Within r²SCAN+rVV10, Ga25Ge14Se61 glass (at.%) (remark: a learned potential made the glass; its conductivities tend to be high) is found to have a minimum thermal conductivity at 300 K (Cahill-Pohl model) of 0.37 W/mK, a glass-limit thermal conductivity from Cahill's formula for T ≫ ΘD of 0.38 W/mK, a longitudinal speed of sound of 2.88 km/s and a transverse sound velocity of 1.63 km/s.
Within r²SCAN+rVV10, C22H22N11Si45 glass (2.372 g/cc) (remark: a learned potential made the glass) is found to have a minimum thermal conductivity at 300 K (Cahill-Pohl model) of 1.5 W/mK, a glass-limit thermal conductivity from Cahill's formula for T ≫ ΘD of 2.0 W/mK, a longitudinal speed of sound of 8.40 km/s and a transverse sound velocity of 5.13 km/s.
Within r²SCAN+rVV10, Si0.81Ca0.19O0.94N0.58 glass (remark: a learned potential made the glass; the cells have voids) is found to have a minimum thermal conductivity at 300 K (Cahill-Pohl model) of 1.2 W/mK, a glass-limit thermal conductivity from Cahill's formula for T ≫ ΘD of 1.5 W/mK, a longitudinal speed of sound of 6.85 km/s and a transverse sound velocity of 3.90 km/s.
In2O3-Ga2O3-SnO2 glass (molar ratio 60:21.8:18.2) was studied in r²SCAN+rVV10 (remark: a learned potential made the glass), where its minimum thermal conductivity at 300 K (Cahill-Pohl model) equals 0.95 W/mK, its glass-limit thermal conductivity from Cahill's formula for T ≫ ΘD equals 1.1 W/mK, its longitudinal speed of sound equals 5.25 km/s and its transverse sound velocity equals 2.61 km/s.
amorphous Sb47Se29Te24 was studied in r²SCAN+rVV10 (remark: a learned potential made the glass; its conductivities tend to be high), where its minimum thermal conductivity at 300 K (Cahill-Pohl model) equals 0.25 W/mK, its glass-limit thermal conductivity from Cahill's formula for T ≫ ΘD equals 0.25 W/mK, its longitudinal speed of sound equals 2.26 km/s and its transverse sound velocity equals 1.20 km/s.
Within r²SCAN+rVV10, Ta2O5–ZrO2 glass (69.5 mol% Ta2O5, 30.5 mol% ZrO2) (remark: a learned potential made the glass) is found to have a minimum thermal conductivity at 300 K (Cahill-Pohl model) of 0.79 W/mK, a glass-limit thermal conductivity from Cahill's formula for T ≫ ΘD of 0.86 W/mK, a longitudinal speed of sound of 4.22 km/s and a transverse sound velocity of 2.29 km/s.
HfO2–Ta2O5–ZrO2 glass (86.5 mol% HfO2, 8.1 mol% Ta2O5, 5.4 mol% ZrO2) was studied in r²SCAN+rVV10 (remark: a learned potential made the glass), where its minimum thermal conductivity at 300 K (Cahill-Pohl model) equals 0.90 W/mK, its glass-limit thermal conductivity from Cahill's formula for T ≫ ΘD equals 1.0 W/mK, its longitudinal speed of sound equals 4.68 km/s and its transverse sound velocity equals 2.42 km/s.
Y2O3–ZrO2–HfO2 glass (25.8 mol% Y2O3, 47.8 mol% ZrO2, 26.4 mol% HfO2) was studied in r²SCAN+rVV10 (remark: a learned potential made the glass), where its minimum thermal conductivity at 300 K (Cahill-Pohl model) equals 0.96 W/mK, its glass-limit thermal conductivity from Cahill's formula for T ≫ ΘD equals 1.1 W/mK, its longitudinal speed of sound equals 5.35 km/s and its transverse sound velocity equals 2.76 km/s.
ZnO–In2O3–SiO2 glass (77.2 mol% ZnO, 17 mol% In2O3, 5.8 mol% SiO2) was studied in r²SCAN+rVV10 (remark: a learned potential made the glass), where its minimum thermal conductivity at 300 K (Cahill-Pohl model) equals 0.92 W/mK, its glass-limit thermal conductivity from Cahill's formula for T ≫ ΘD equals 1.0 W/mK, its longitudinal speed of sound equals 4.98 km/s and its transverse sound velocity equals 2.46 km/s.
Within r²SCAN+rVV10, ZrO2-TiO2 glass (molar ratio 66:34) (remark: a learned potential made the glass) is found to have a minimum thermal conductivity at 300 K (Cahill-Pohl model) of 1.1 W/mK, a glass-limit thermal conductivity from Cahill's formula for T ≫ ΘD of 1.3 W/mK, a longitudinal speed of sound of 6.15 km/s and a transverse sound velocity of 3.20 km/s.
Within r²SCAN+rVV10, amorphous Si51Al38P11 oxide (remark: a learned potential made the glass) is found to have a minimum thermal conductivity at 300 K (Cahill-Pohl model) of 1.2 W/mK, a glass-limit thermal conductivity from Cahill's formula for T ≫ ΘD of 1.4 W/mK, a longitudinal speed of sound of 6.38 km/s and a transverse sound velocity of 3.71 km/s.
Within r²SCAN+rVV10, Ge25Sb17Te14Se44 glass (at.%) (remark: a learned potential made the glass; its conductivities tend to be high) is found to have a minimum thermal conductivity at 300 K (Cahill-Pohl model) of 0.27 W/mK, a glass-limit thermal conductivity from Cahill's formula for T ≫ ΘD of 0.28 W/mK, a longitudinal speed of sound of 2.34 km/s and a transverse sound velocity of 1.27 km/s.